Calculated properties

oxidative addition RuCl4(g) + N2H4(g) → Ru(NH2)2Cl4(g) by r2SCAN-D4 on a saddle from the learned potential OrbMol-v2 (remark: not checked against measurements; DFT didn't confirm this saddle; a ground state's spin is unsure) => ΔEel(separated reactants → TS) for step 2 of 2 on the singlet potential energy surface 32.6 kJ/mol
oxidative addition IrCl3(g) + Si2H6(g) → Ir(SiH3)2Cl3(g) by r2SCAN-D4 on a saddle from the learned potential OrbMol-v2 (remark: not checked against measurements; DFT didn't confirm this saddle; strong spin-orbit coupling is left out) => electronic energy change from the separated reactants to the transition structure on the singlet potential energy surface -104.3 kJ/mol